Calculated properties

At the DFT-r2SCAN level, potassium magnesium iridium chloride (KMgIrCl₆) [P312] shows an E_form of -1.53 eV atom⁻¹.
According to DFT-r2SCAN, CaBePH [P3m1] has an E_form of -0.89 eV atom⁻¹.
According to DFT-HSE06, ScB4Sb5 [I-4] has an E_form of 0.38 eV atom⁻¹.
According to LAK, NaLiCrO4 [I-4] (remark: doubtful: it includes the strain energy of another functional's geometry) has an E_form of -2.04 eV atom⁻¹.
At the DFT-HSE06 level, intermetallic NbCu₆Al₅ [Cmmm] shows an E_form of -0.15 eV atom⁻¹.
At the DFT-r2SCAN level, zirconium iridium bismuth antimonide (Zr₆IrBiSb) [P6̄2c] shows an E_form of -0.69 eV atom⁻¹.
According to DFT-r2SCAN, Al2CuAgO4 [P-6m2] has an E_form of -2.28 eV atom⁻¹.
According to r²SCAN+D4, InAl2C [P63/mmc] has an E_form of -0.07 eV atom⁻¹.
According to rMS-RPBEl, intermetallic Sn₃Bi [I4̄2d] has an E_form of 0.02 eV atom⁻¹.
According to DFT-r2SCAN, BaAgAlGa2 [Imm2] has an E_form of -0.38 eV atom⁻¹.
According to DFT-r2SCAN, In₂SnSTe₂ [P3m1] has an E_form of -0.36 eV atom⁻¹.
According to SevenNet-l3i5 (machine-learned potential), BaGa2GeO6 [R-3] has an E_form of -2.03 eV atom⁻¹.
According to DFT-r2SCAN, intermetallic CoAg₆Al [P4/mmm] (remark: doubtful: it includes the strain energy of another functional's geometry) has an E_form of 0.12 eV atom⁻¹.
At the DFT-r2SCAN level, lithium copper gallium telluride (LiCuGa₂Te₄) [I4̄2m] shows an E_form of -0.52 eV atom⁻¹.
At the rVV10 level, zirconium titanium selenide (ZrTi₄Se₁₀) [P3̄m1] shows an E_form of -1.12 eV atom⁻¹.
According to DFT-HSE06, copper(II) hexafluorosilicate [P1̄] has an E_form of -2.75 eV atom⁻¹.
At the PET-OMat-S (machine-learned potential) level, Mn4Pt5 [I4/mmm] shows an E_form of -0.31 eV atom⁻¹.
At the AM05 level, intermetallic ScMnNi₄ [F4̄3m] (remark: doubtful: it includes the strain energy of another functional's geometry) shows an E_form of -0.26 eV atom⁻¹.
According to DFT (LDA), intermetallic Ru₃Ga [Fm3̄m] (remark: doubtful: it includes the strain energy of another functional's geometry) has an E_form of 0.17 eV atom⁻¹.
According to DFT-HSE06, AuAgCu2In2 [P3m1] (remark: doubtful: it includes the strain energy of another functional's geometry) has an E_form of -0.05 eV atom⁻¹.
According to DFT-PBEsol, In3GaAl2P6 [C222] has an E_form of -0.35 eV atom⁻¹.
At the DFT-HSE06 level, Mn₃NP [Cmcm] (remark: doubtful) shows an E_form of -0.27 eV atom⁻¹.
According to DFT-r2SCAN, hafnium tantalum niobium nitride (Hf₃Ta₂NbN₆) [P3m1] has an E_form of -1.60 eV atom⁻¹.
At the PET-OMat-S (machine-learned potential) level, niobium tantalum germanide (NbTaGe) [I4/mmm] shows an E_form of -0.30 eV atom⁻¹.
According to r²SCAN-L, NbPt₂Se₅Te [P3m1] (remark: doubtful: it includes the strain energy of another functional's geometry) has an E_form of -0.48 eV atom⁻¹.
According to BEEF-vdW, strontium cobalt palladium oxide (SrCoPdO₆) [P3̄1m] has an E_form of -1.07 eV atom⁻¹.
According to DFT (LDA), AsSBr [P1̄] (remark: doubtful: it includes the strain energy of another functional's geometry) has an E_form of -0.46 eV atom⁻¹.
At the DFT-r2SCAN level, uranium gold antimonide (UAuSb₂) [P4/nmm] (remark: not the ground state) shows an E_form of -0.44 eV atom⁻¹.
At the DFT-PBEsol level, cesium potassium fluoride (Cs₃KF₄) [R3m] shows an E_form of -2.64 eV atom⁻¹.
At the LAK level, Ta2PdNiSi4 [Pm] (remark: doubtful: it includes the strain energy of another functional's geometry) shows an E_form of -0.20 eV atom⁻¹.
At the DFT-PBEsol level, ZrTi₃C₂Se₂ [P3m1] shows an E_form of -1.20 eV atom⁻¹.
According to MACE-MPA-0+D3(BJ) (machine-learned potential), BaB₂HfO₆ [R3̄] has an E_form of -3.20 eV atom⁻¹.